Computed values

At the mTASK level, MnOsSi2 (space group P21) (at 12 GPa) shows a net magnetic moment of 0.7 μB per atom. According to DFT-HSE06, Cr3Hf2Ta3C8 (space group P2/m) (under uniaxial strain of +3% in the [001] direction) has a net magnetic moment of 0.5 μB per atom. At the DFT-r2SCAN level, Fe3Cd (space group Pm-3n) shows a net magnetic moment of 2.1 μB per atom. According to DFT-PBEsol, Mn3Pt (space group Pm-3n) (remark: not the ground state) has a net magnetic moment of 0.4 μB per atom. At the DFT-PBEsol level, manganese hexafluorotitanate (space group Fm-3m) (-1.5% (111) biaxial strain) shows a net magnetic moment of 0.6 μB per atom. At the LAK level, MgNi2Ga (space group Fm-3m) (at the lattice parameters of MgPd2Ga) (remark: doubtful) shows a net magnetic moment of 0.3 μB per atom. At the DFT-PBEsol level, CeAuGe (space group P63mc) shows a net magnetic moment of 0.3 μB per atom. According to DFT-r2SCAN, Mn2Co3Si (space group Cmmm) (+3% biaxial strain in the (001) plane) has a net magnetic moment of 1.6 μB per atom. According to PBEsol+SOC, LiOsCl6 (space group R-3m) (external pressure of 1 GPa) (remark: doubtful: the cells may be in different spin or electronic states, so their differences needn't come from the stated change) has a net magnetic moment of 0.3 μB per atom. According to rev-vdW-DF2, 1T-manganese ditelluride has a net magnetic moment of 0.9 μB per atom. At the DFT-HSE06 level, BaVCl6 (space group R-3) shows a net magnetic moment of 0.1 μB per atom. At the DFT-PBEsol level, Ba2LuRuO6 (space group Fm-3m) shows a net magnetic moment of 0.3 μB per atom. According to DFT-PBEsol, HfFe4Al8 (space group I4/mmm) (external pressure of 5 GPa) has a net magnetic moment of 0.3 μB per atom. At the DFT-PBEsol level, MnFePd2Ni4 (space group P4/mmm) (-0.5% (001) biaxial strain) shows a net magnetic moment of 1.2 μB per atom. At the DFT-PBEsol level, Sc4WMn5 (space group P4/mmm) (spins alternating (100) planes) shows a net magnetic moment of 0.0 μB per atom. At the DFT-PBEsol level, MnFeCo3Ni3 (space group P4mm) shows a net magnetic moment of 1.3 μB per atom.